r2SCAN+U gives Mn2UO6 (P42/mnm) a maximum local magnetic moment of 3.35 Bohr magnetons, a magnetization of 0.00 T and an energy advantage of parallel spin alignment over the best alternative arrangement of -9 meV per magnetic atom.

r2SCAN predicts that MnIr3Si2 (P21/m) has a maximum local magnetic moment of 3.81 Bohr magnetons, a magnetization of 0.00 T, a Fermi-level spin polarization magnitude of 0.0 % and an energy advantage of parallel spin alignment over the best alternative arrangement of -31 meV per magnetic atom.

r2SCAN gives Y2RhSi2 (C2/m) a maximum local magnetic moment of 0.17 Bohr magnetons, a magnetization of 0.07 T and a Fermi-level spin polarization magnitude of 29 %.

PBE gives cerium hexaboride (No. 221) a maximum local magnetic moment of 0.72 Bohr magnetons, a magnetization of 0.00 T, a Fermi-level spin polarization magnitude of 0.0 % and an energy advantage of parallel spin alignment over the best alternative arrangement of -5 meV per magnetic atom. As measured, CeB6 (Pm-3m) has an ordered moment of 0.7 μB (CaB6 type, for Ce, 1.3 K).

r2SCAN gives Sr3Cu2Fe2O5S2 (I4/mmm) a maximum local magnetic moment of 3.58 Bohr magnetons, a magnetization of 0.00 T and an energy advantage of parallel spin alignment over the best alternative arrangement of -374 meV per magnetic atom.

r2SCAN+U gives AgFe3O6 (P63/mcm) (remark: the magnetic order is undecided) a maximum local magnetic moment of 3.97 Bohr magnetons, a magnetization of 0.62 T and an energy advantage of parallel spin alignment over the best alternative arrangement of -40 meV per magnetic atom.

r2SCAN gives K1 O2 V1 (No. 122) a maximum local magnetic moment of 1.46 Bohr magnetons, a magnetization of 0.38 T, a Fermi-level spin polarization magnitude of 100 % and an energy advantage of parallel spin alignment over the best alternative arrangement of 15.8 meV per magnetic atom.

r2SCAN+U predicts that Ca2 Ni1 O6 Tc1 (No. 14) has a maximum local magnetic moment of 1.66 Bohr magnetons, a magnetization of 0.10 T, a Fermi-level spin polarization magnitude of 100 % and an energy advantage of parallel spin alignment over the best alternative arrangement of -20 meV per magnetic atom.

r2SCAN gives Cd1 Ni4 Sm1 (No. 216) (remark: 4f moments left out) a maximum local magnetic moment of 0.25 Bohr magnetons, a magnetization of 0.10 T, a Fermi-level spin polarization magnitude of 40 % and an energy advantage of parallel spin alignment over the best alternative arrangement of 8 meV per magnetic atom.

r2SCAN gives FeCoSi (Pnma) a maximum local magnetic moment of 2.60 Bohr magnetons, a magnetization of 1.20 T, a Fermi-level spin polarization magnitude of 45 % and an energy advantage of parallel spin alignment over the best alternative arrangement of 37 meV per magnetic atom.

r2SCAN gives Co1 Fe1 Li2 O4 (No. 119) a maximum local magnetic moment of 3.80 Bohr magnetons, a magnetization of 0.00 T and an energy advantage of parallel spin alignment over the best alternative arrangement of -74 meV per magnetic atom.

r2SCAN predicts that Mg1 Mn1 Ni6 (No. 225) has a maximum local magnetic moment of 3.44 Bohr magnetons, a magnetization of 0.82 T, a Fermi-level spin polarization magnitude of 29 % and an energy advantage of parallel spin alignment over the best alternative arrangement of 64.3 meV per magnetic atom.

r2SCAN gives B2 Co4 Mn1 P1 (No. 140) (remark: the magnetic order is undecided) a maximum local magnetic moment of 2.86 Bohr magnetons, a magnetization of 1.02 T, a Fermi-level spin polarization magnitude of 3 % and an energy advantage of parallel spin alignment over the best alternative arrangement of 0.0 meV per magnetic atom.

r2SCAN predicts that Re2MnB2 (Immm) (remark: the magnetic order is undecided) has a maximum local magnetic moment of 1.66 Bohr magnetons, a magnetization of 0.36 T, a Fermi-level spin polarization magnitude of 2 % and an energy advantage of parallel spin alignment over the best alternative arrangement of 2 meV per magnetic atom.

r2SCAN+U+rVV10 gives Br6 Li1 Mn1 Ru1 (No. 149) a maximum local magnetic moment of 4.53 Bohr magnetons, a magnetization of 0.00 T and an energy advantage of parallel spin alignment over the best alternative arrangement of -1.5 meV per magnetic atom.

r2SCAN+U predicts that Cr1 Mn1 O3 (No. 146) has a maximum local magnetic moment of 4.06 Bohr magnetons, a magnetization of 0.47 T and an energy advantage of parallel spin alignment over the best alternative arrangement of -31 meV per magnetic atom.